orthorhombic Sr₂AgAuAsPO₈ in Amm2, no. 38
functional: GGA-PBEsol
bulk modulus: 94 GPa

ringwoodite (magnesium orthosilicate), (001) in-plane biaxial strain of -1.2%
functional: r²SCAN
static dielectric constant: 7.3
experiment: unstrained Mg2SiO4 (forsterite, Pnma): static permittivity 6.5 (commercial forsterite ceramic)

monoclinic Te₅Se₃O₁₆ in Pm, no. 6
functional: r²SCAN+D3(BJ)
density: 5.088 g/cm³
mean distance to the nearest neighbour: 1.782 Å
lattice constant b: 5.243 Å
lattice constant c: 8.612 Å
β of the conventional cell: 90.55 °
mean distance from Se to its 3 nearest neighbours: 1.734 Å

Hf2SnSiO8 in Cmm2
functional: BEEF-vdW
volume: 11.5 Å³ per atom